According to DFT (r2SCAN), rhombohedral CaPd4O8 in R-3m ((0001) in-plane biaxial strain of +3%) has a strain normal to the (0001) plane of -3.730 %.
According to DFT (r2SCAN), MnP-type palladium monogermanide ((001) in-plane biaxial strain of -3.6%) has a density of states within about 0.2 eV of the Fermi level of 0.297 states/eV per atom, an energy relative to the unstrained cell of 26.87 meV/atom and a mean in-plane stress, positive in tension of -7.255 GPa.